At the rev-vdW-DF2 level, alpha-tungsten(VI) chloride (+4.5% shear strain between [1-100] and [11-20]) shows a total energy per atom referenced to zero strain of 1.190 meV atom⁻¹ and a shear stress τ of 0.334 GPa.